First-principles data

WC gives an ultrathin sheet of magnesium bismuth selenide MgBi2Se4 an ionization potential (IP) of 5.15 eV.

DFT (PBEsol) gives Fe2CoPtNi4 (Pmm2) a net magnetic moment μ of 1.29 Bohr magnetons per atom.